First-principles data

We ran r2SCAN+D3(BJ) on Ga2AlBN4 (Pmm2) and found that its cell parameter a is 3.016 Å, its lattice parameter b is 6.029 Å, its lattice constant c is 5.287 Å, its ρ is 4.028 g cm⁻³ and its average nearest-neighbor distance is 1.686 Å.

When InAlP2 (P3m1) is calculated with PBE, the E_form is -0.4 eV per atom.

When PtMoSi (P-62m) (at a pressure of 3 GPa) is calculated with PBEsol, the cell parameter a is 6.728 Å, the lattice constant c is 3.281 Å, the ρ is 12.36 g cm⁻³ and the average nearest-neighbor distance is 2.517 Å.

As measured, CdSe (P63mc) has a longitudinal speed of sound of 3.63 km/s and a Debye temperature of 181 K. As measured, CdSe (hexagonal, class 6mm, P63mc) has a transverse speed of sound of 1540 m/s (piezoelectrically stiffened shear mode v4D). We ran PET-OMAD-S (machine-learned potential) on zinc-blende CdSe (F-43m) and found that its polycrystalline longitudinal sound velocity is 3.525 km/s, its polycrystalline transverse sound velocity is 1.591 km/s and its Debye temperature from elastic wave velocities is 175.6 K.